Computed values

| Crystal | Case | Functional | Remark | Result |
|---|---|---|---|---|
| amorphous In-Ga-Zn oxide (In:Ga:Zn = 1:3:6) | Zn atom (with a share of the trapped electrons; neighbours O at 1.96, 1.98 and 2.03 Å; nearest metal Ga at 2.52 Å; 1.53 Å from the defect) at an O vacancy (charge 0; the missing O was bonded to 1 Ga and 3 Zn; nearest metals Zn at 1.5 Å, Ga at 1.5 Å, Zn at 2.0 Å, Zn at 2.3 Å and Zn at 3.4 Å) | HSE06 on r2SCAN geometries | such values missed their lab check; a learned potential made the glass | ⁶⁷Zn C_Q 14.9 MHz; EFG asymmetry parameter η 0.30 |
| a-InGaZnO₄ (cooling rate 270 K/ps) | Zn atom (bonded to 4 O; 3.79 Å from the defect) at an O vacancy holding two H (charge +2; as one H on metal and a hydroxyl; the missing O was bonded to 2 In and 2 Ga; nearest metals Ga at 1.8 Å, In at 2.0 Å, Ga at 2.4 Å, In at 2.6 Å and In at 3.7 Å) | HSE06 on r2SCAN geometries | such values missed their lab check; a learned potential made the glass | ⁶⁷Zn C_Q 18.0 MHz |